When ordered Mg₀.₂₅Cd₀.₇₅Se₀.₅S₀.₅ (Cmm2) (1:1 superlattice) is calculated with MACE-MPA-0 (machine-learned potential), the bulk modulus is 46 GPa.
We ran PET-MAD-S 1.6 (machine-learned potential) on ordered Si₀.₅Ge₀.₅C₃ (P4̄m2) (1:1 superlattice) and found that its bulk modulus is 284 GPa.